Simulation summary

| Formula | Symmetry | Theory | Result |
|---|---|---|---|
| SrCaU₂O₈ | R3̄m | r²SCAN | mean electron effective mass 4.10 electron masses |
| Y₂Rh₅AgB₂ | P4/mbm | r²SCAN | interband ε2 (0.5 eV) 38; interband ε2 (0.75 eV) 35; interband ε2 (1 eV) 19; interband ε2 (1.25 eV) 21; interband ε2 (1.5 eV) 35; interband ε2 (2 eV) 20 |
| BaCo₂GeAs | I4mm | r²SCAN | electrons per atom (filled shells, Ge 4p) 3.3; band centre from the Fermi level (filled shells, Ge 4p) -2.96 eV; electrons per atom (filled shells, As 4s) 1.7; band centre from the Fermi level (filled shells, As 4s) -11.68 eV; electrons per atom (filled shells, As 4p) 4.1; band centre from the Fermi level (filled shells, As 4p) -3.91 eV |
| ZrTiZnGa | I4̄m2 | r²SCAN | volume 17 Å³ per atom |